Calculated properties

r²SCAN run on orthorhombic TiV3C (space group Pnma), (105) surface plane finished: work function = 3.81 eV
r²SCAN run on hexagonal Er3CuAl3Ge2 (space group P-62m) finished: shear modulus = 61 GPa, Young's modulus = 150 GPa
DD-r2SCANH with spin-orbit coupling run on tetragonal CdZnTe2 (space group I-42d) finished: calculated band gap = 1.80 eV
r²SCAN run on orthorhombic Cd2SiO4 (space group Fddd), neutral V_Cd finished: change of the net moment by a vacancy = 1.98 μB
r²SCAN run on cubic La3SbI3 (space group I4132), (210) surface plane finished: surface energy = 0.44 J/m²
r2SCAN+rVV10 run on O3-NaCoO2 (space group R-3m) finished: density-of-states mass of the electrons = 4.32 mₑ, density-of-states mass of the holes = 13.30 mₑ, electrons' least distance to the next band, among the states near their edge = 0.68 eV, electron mass in the lightest direction = 1.13 mₑ, electron mass in the heaviest direction = 1.88 mₑ, distance from the electrons' edge to the other spin's = 0.00 eV
r²SCAN run on tetragonal LaTa2Ge2 (space group I4/mmm) finished: formation energy = -0.60 eV per atom
r2SCAN+rVV10 run on 1T-CrS2 finished: exfoliation energy = 31.25 meV/Å²
r2SCAN, against HSE06's band edges run on orthorhombic Bi2ZrO5 (space group Pnma), Cu_i finished: defect's donor level, below the conduction-band bottom = 0.13 eV, defect's acceptor level, above the valence-band top = 2.27 eV, defect's deepest level, from the nearer band edge = 0.42 eV
r²SCAN run on cubic RhIr7 (space group Fm-3m) finished: volume = 14.2 Å³ per atom
r2SCAN+rVV10 run on KNa2GdBr6 (space group R3) finished: shear modulus = 7 GPa, Young's modulus = 18 GPa
r²SCAN run on La6TaO12 (space group R-3) finished: largest atomic moment = 0.15 μB, magnetisation = 0.04 T, size of the spin polarisation at Fermi level = 99 %, lead of parallel spins over the best other order = 11 meV per magnetic atom
r²SCAN run on orthorhombic La2PdO4 (space group Cmce), neutral V_O, O-rich finished: formation energy = 1.28 eV
PBE0 run on triclinic AgZn7Hf8F48 (space group P-1) finished: density = 4.63 g/cm³, energy above competing phases = 5 meV/atom
r2SCAN+rVV10 run on Er5Tl3 (space group I4/mcm), (213) surface finished: surface energy = 1.31 J/m²
r²SCAN run on hexagonal Mo4GaAlC2 (space group P-6m2) finished: magnetic moment = 0.00 μB per atom
HSE run on G-La2Si2O7 (space group P21/c) finished: calculated least direct gap = 6.94 eV
an optimally tuned hybrid (PBE-based, with a spin-orbit correction) run on triclinic BaSrLaBiO6 (space group P-1) finished: calculated excess of the least direct gap over the band gap, by the optimally tuned hybrid = 0.33 eV
HSE run on hexagonal Ca10Si3O12(SO4)3F2 (space group P-6) finished: calculated band gap = 6.36 eV
r²SCAN run on Mn2GaAl (space group Pmmm) finished: bulk modulus = 101 GPa
r2SCAN+rVV10 run on orthorhombic Ba4Ti3O10 (space group Cmce), (100) surface plane finished: surface energy = 1.08 J/m²
HSE run on monoclinic CrZr24W7N48 (space group Cm) finished: calculated band gap with spin-orbit coupling = 2.49 eV
r²SCAN run on YW15C16 (space group Fmm2), dilute Y solute finished: heat of solution of the dopant = 3.71 eV, heat of solution of the dopant at saturation = 4.92 eV, change of volume by one atom of the dopant = 8.0 Å³, binding energy of the dopant with a vacancy = 1.29 eV
derived from HSE06, and from the study of self-trapping (r2SCAN, with the carrier's self-interaction removed) run on α-Li3BN2 finished: calculated band gap less the depth of the self-trapped hole's level = 3.52 eV
r²SCAN run on monoclinic HfTa5C5 (space group C2/m), dilute Hg impurity finished: heat of solution of Hg = 4.24 eV, heat of solution of Hg at saturation = 4.24 eV, change of volume by one atom of Hg = 5.9 Å³
HSE06+D3 run on CuAlTeS (space group Cc) finished: calculated band gap = 2.48 eV
r2SCAN+U run on Mn3Cr(PO4)4 (space group Pm) finished: volume = 11.2 Å³ per atom
r2SCAN+rVV10 run on orthorhombic CuMgInTe3 (space group C2221), (031) surface plane finished: surface energy = 0.52 J/m²
r²SCAN run on orthorhombic ScMn2 (space group Cmcm), (110) surface plane finished: work function = 3.71 eV
r²SCAN run on orthorhombic TmMnGe (space group Pnma), (112) surface plane finished: work function = 3.79 eV
HSE run on monoclinic Bi3InS6 (space group P21/m) finished: calculated band gap = 1.84 eV
r²SCAN run on Hf4Cd2O (space group C2/m) finished: magnetic moment = 0.00 μB per atom